DFT-PBEsol run on HfNiZn11 (space group P-1), neutral Zn vacancy (V_Zn) (next to 2 Ni and 8 Zn), relative to the pure elements, supercell of 26 atoms finished: ΔEf = 1.1 eV
r2SCAN+D3(BJ)-ATM run on Y2InAlN4 (space group Pm), neutral O in an interstitial position (O_i), relative to the pure elements, supercell of 32 atoms finished: ΔEf = -2.0 eV
DFT-PBEsol run on Pt2GeSi2 (space group P-1), neutral Pt vacancy (9-fold site), 30-atom cell, from the pure elements finished: ΔEf = 2.6 eV
r2SCAN+D3(BJ)-ATM run on Ti6Al2N (space group Fm-3m), neutral Al vacancy, 36-atom cell, from the pure elements finished: ΔEf = 4.1 eV